r2SCAN+rVV10 run on free-standing (101) slab of tetragonal (P42/nmc) ZrO2 with 6 cation layers, indexed on a 3.6 × 3.6 × 5.2 Å cell, 1×2 cell, bare, doped with 2 Y for Zr and 1 O vacancy per 91 Å² cell, dopants in the middle layers (remark: not checked against measurements) finished: ECN_av(Y) = 7.8, average Y bond length = 2.327 Å, average q_Bader(Y) = 2.26 e, Y–Y nearest-neighbour separation = 7.23 Å, minimum distance between Y and the oxygen vacancy = 4.07 Å, bond-vector change averaged over bonds far from the dopants = 0.12 Å